| Crystal | System | Method | Y–Br interatomic distance [Å] |
|---|---|---|---|
| gaseous YBr | name: yttrium monobromide | ωB97X-D3(BJ) | 2.525 |